Simulation summary

otherwise H-covered Si(001)-2×1 with rebonded SB steps, reaction H2O(g) → OH* + H* (dissociative adsorption) at the two atoms of the upper terrace's last dimer (bare Si and bare Si), 4.73 nm² cell by transition-state theory on rev-vdW-DF2//r2SCAN+rVV10 (remark: r2SCAN+rVV10 missed its lab check on barriers) => log10 of the rate of crossing the barrier in s⁻¹ (from the gas at 1 Torr, per free site, 600 °C) 4.7, log10 of the rate of crossing the barrier in s⁻¹ (from the gas at 1 Torr, per free site, 800 °C) 4.3, log10 of the rate of crossing the barrier in s⁻¹ (from the gas at 1 Torr, per free site, 1000 °C) 4.1, log10 of the rate constant of crossing the barrier in s⁻¹ (from the adsorbed state, 400 °C) 12.1, log10 of the rate constant of crossing the barrier in s⁻¹ (from the adsorbed state, 600 °C) 12.2, log10 of the rate constant of crossing the barrier in s⁻¹ (from the adsorbed state, 800 °C) 12.3
α-cristobalite SiO2 cut along the (101) plane and hydroxylated to 4.9 Q³ Si–OH groups per nm², etch step (*O)3SiH + HF(g) → (*O)2SiHF + *OH (HF breaking the Si-O back bond), 1.63 nm² cell by transition-state theory on rev-vdW-DF2//r2SCAN+rVV10 (remark: r2SCAN+rVV10 missed its lab check on barriers) => log10 of the rate of crossing the barrier in s⁻¹ (from the gas at 1 Torr, per free site, 250 °C) -4.7, log10 of the rate of crossing the barrier in s⁻¹ (from the gas at 1 Torr, per free site, 600 °C) -1.8, log10 of the rate constant of crossing the barrier in s⁻¹ (from the adsorbed state, 25 °C) -10.4, log10 of the rate constant of crossing the barrier in s⁻¹ (from the adsorbed state, 250 °C) -0.7, log10 of the rate constant of crossing the barrier in s⁻¹ (from the adsorbed state, 600 °C) 4.5